| compound | space group | theory | result |
|---|---|---|---|
| NiRh5Se8 | F-43m | DFT-r2SCAN | interband part of Im ε(ω) at a photon energy of 0.5 eV 59; interband part of Im ε(ω) at a photon energy of 0.75 eV 21; interband part of Im ε(ω) at a photon energy of 1 eV 11; interband part of Im ε(ω) at a photon energy of 1.25 eV 13; interband part of Im ε(ω) at a photon energy of 1.5 eV 19; interband part of Im ε(ω) at a photon energy of 2 eV 18 |
| Pd8Ga2P | C2/m | DFT-r2SCAN | interband part of Im ε(ω) at a photon energy of 0.5 eV 77; interband part of Im ε(ω) at a photon energy of 0.75 eV 55; interband part of Im ε(ω) at a photon energy of 1 eV 33; interband part of Im ε(ω) at a photon energy of 1.25 eV 28; interband part of Im ε(ω) at a photon energy of 1.5 eV 24; interband part of Im ε(ω) at a photon energy of 2 eV 19 |
| ErCu4Ag | F-43m | DFT-r2SCAN | interband part of Im ε(ω) at a photon energy of 0.5 eV 157; interband part of Im ε(ω) at a photon energy of 0.75 eV 55; interband part of Im ε(ω) at a photon energy of 1 eV 20; interband part of Im ε(ω) at a photon energy of 1.25 eV 10; interband part of Im ε(ω) at a photon energy of 1.5 eV 11; interband part of Im ε(ω) at a photon energy of 2 eV 22 |
| YCoC2 | Amm2 | DFT-r2SCAN | interband part of Im ε(ω) at a photon energy of 3 eV 11; interband part of Im ε(ω) at a photon energy of 5 eV 6.3 |